First-principles data

At the r²SCAN level, Ac2InSbO7 (space group Imma) shows a number of 2p electrons per oxygen atom in filled states of 4.9 and a VBM-referenced center of mass of the occupied O 2p partial DOS of -1.95 eV. According to r²SCAN, Ti$_{2}$NiPdCu$_{2}$Ga$_{2}$ (space group P$\bar{4}$m2, #115) has a number of 3d electrons per titanium atom in filled states of 2.9, an occupied Ti 3d band centre relative to E$_{F}$ of -2.17 eV, a number of 3d electrons per nickel atom in filled states of 8.8, an occupied Ni 3d band centre relative to E$_{F}$ of -2.19 eV, a number of 4d electrons per palladium atom in filled states of 9.2 and an occupied Pd 4d band centre relative to E$_{F}$ of -3.99 eV. At the r²SCAN level, V$_{6}$Al$_{2}$Sn (space group C2/m, #12) shows a bulk elastic modulus of 112 GPa. According to r²SCAN, Sr$_{4}$PtZn$_{3}$ (space group Pmm2, #25) has a formation energy from the elements of -0.42 eV atom⁻¹.